{"formula": "SrYAgSe3", "sg": "Cmcm", "xc": "GGA-PBEsol", "electron effective mass m* [m0]": 0.73}
{"formula": "Cs2ZnF4", "sg": "I4/mmm", "xc": "TASK", "electron effective mass m* [m0]": 0.56}
{"formula": "barium aluminum tantalate", "sg": "Fm-3m", "xc": "GGA-PBEsol", "electron effective mass m* [m0]": 0.84}
{"formula": "Cd2Sn2AsP3", "sg": "C2", "xc": "GGA-PBEsol", "bulk modulus B_0 [GPa]": 62}
{"formula": "Ba4O3", "sg": "P-43m", "xc": "PET-OMat-S+D3(BJ) (machine-learned potential)", "bulk modulus B_0 [GPa]": 31}
{"formula": "Ta2W3Ru2", "sg": "R-3m", "xc": "r²SCAN", "basal-plane ρ_e-ph at room temperature [μΩ·cm]": 57.18, "ρ_c (phonon-limited, 300 K) [μΩ·cm]": 53.37, "electron-phonon coupling constant λ": 1.049, "300 K electron mean free path [nm]": 2.657}
{"formula": "ScAu4Sn", "sg": "P6/mmm", "case": "fixed YAu4Sn cell", "xc": "r²SCAN", "electronic DOS in a window of about ±0.2 eV centered on the Fermi energy [states/eV per atom]": 0.421}
{"formula": "Hf2CO", "sg": "P4/nmm", "xc": "GGA-PBEsol", "remark": "without LO-TO splitting", "top zone-centre optical mode [cm⁻¹]": 590}
{"formula": "RbKS5", "sg": "Cm", "case": "on the lattice of RbKSe5", "xc": "r²SCAN", "remark": "without LO-TO splitting", "top zone-centre optical mode [cm⁻¹]": 499}
{"formula": "Li2AgPSe3S", "sg": "Cm", "xc": "r²SCAN", "average nearest-neighbor distance for sulfur atoms [Å]": 2.051, "average nearest-neighbor distance for selenium atoms [Å]": 2.222}
{"formula": "NaAlSiSe4", "sg": "I-4", "xc": "r²SCAN+D3(BJ)+SOC", "ΔH_f [eV atom⁻¹]": -0.91}
{"formula": "Au2AgCu", "sg": "Immm", "xc": "HSE", "ΔH_f [eV atom⁻¹]": -0.04}
{"formula": "LiAgB2Se4", "sg": "I-4", "xc": "GGA-PBEsol", "θ_D^el [K]": 292.2}
{"formula": "PbSi5C6", "sg": "P-4m2", "xc": "TASK", "electron effective mass m* [m0]": 0.32}
{"formula": "BaSr2MgO", "sg": "P4/mmm", "xc": "HSE", "ΔH_f [eV atom⁻¹]": -1.04}
{"formula": "Ga3Al2AsSb4", "sg": "Imm2", "xc": "PET-OMat-S (machine-learned potential)", "bulk modulus B_0 [GPa]": 48}
{"formula": "B2NP", "sg": "P-4m2", "case": "at 4 gigapascals", "xc": "TASK", "calculated energy band gap [eV]": 0.71}
{"formula": "PtTeO4", "sg": "I-4", "xc": "r²SCAN", "electron effective mass m* [m0]": 0.61}
{"formula": "ZrNb3C2N2", "sg": "Pmmm", "xc": "PET-OMAD-S (machine-learned potential)", "atomic volume [Å3/atom]": 11.1}
{"formula": "YLu3Zr2P6", "sg": "Amm2", "case": "(010)-plane biaxial strain: +0.75%", "xc": "r²SCAN", "remark": "without LO-TO splitting", "top zone-centre optical mode [cm⁻¹]": 347}
{"formula": "GeSi5N8", "sg": "F-43m", "case": "under uniaxial strain of -0.8% in the [111] direction", "xc": "r²SCAN", "lowest optical phonon frequency at Γ (imaginary shown as negative) [cm⁻¹]": 295.4, "average lattice thermal conductivity at room temperature [W m⁻¹ K⁻¹]": 86.76, "κ_ph(300 K) perpendicular to the c axis [W m⁻¹ K⁻¹]": 86.05, "κ_L along the c axis at room temperature [W m⁻¹ K⁻¹]": 88.20, "average lattice thermal conductivity of the isotopically pure crystal at room temperature [W m⁻¹ K⁻¹]": 92.67}
{"formula": "MgGd3O", "sg": "R-3m", "xc": "GGA-PBEsol", "calculated energy band gap [eV]": 0.00}
{"formula": "L12 Pt3Pb", "sg": "Pm-3m", "xc": "DFT-LDA", "lowest optical phonon frequency at Γ (imaginary shown as negative) [cm⁻¹]": 85.88}
{"formula": "BClBrI", "sg": "P21/m", "xc": "rVV10", "remark": "without LO-TO splitting", "top zone-centre optical mode [cm⁻¹]": 836}
{"formula": "Ca3Zn2Ga", "sg": "P4/mmm", "case": "(100)-plane biaxial strain: +1%", "xc": "WC", "electronic DOS in a window of about ±0.2 eV centered on the Fermi energy [states/eV per atom]": 0.520, "elastic strain energy [meV/atom]": 0.827, "average in-plane normal stress (+ tensile, − compressive) [GPa]": 0.672}
{"formula": "Sr3MgO", "sg": "Pm-3m", "xc": "GGA-PBEsol", "resistivity ρ at 300 K [μΩ·cm]": 40.0}
{"formula": "Al3NPAs", "sg": "P3m1", "case": "(11-20)-plane biaxial strain: +1%", "xc": "PET-OMAD-S (machine-learned potential)", "elastic strain energy [meV/atom]": 1.712, "average in-plane normal stress (+ tensile, − compressive) [GPa]": 1.518}
{"formula": "Ge2In2STe4", "sg": "P-3m1", "xc": "SCAN+rVV10", "remark": "doubtful: the cell isn't fully relaxed", "electronic DOS in a window of about ±0.2 eV centered on the Fermi energy [states/eV per atom]": 0.157}
{"formula": "oxygen", "sg": "P42/mnm", "xc": "r²SCAN+D3(BJ)", "remark": "doubtful: two programs disagree under rVV10", "lowest optical phonon frequency at Γ (imaginary shown as negative) [cm⁻¹]": -39.81}
{"formula": "BaSrIn2N2", "sg": "Imma", "xc": "PET-OMAD-S (machine-learned potential)", "atomic volume [Å3/atom]": 21.9}
{"formula": "Co2HfGa", "sg": "P4/mmm", "case": "(001)-plane biaxial strain: -3%", "xc": "BLYP", "calculated energy band gap [eV]": 0.00}
{"formula": "BaPtGaSn2", "sg": "I4mm", "xc": "GGA-PBEsol", "ΔH_f [eV atom⁻¹]": -0.74}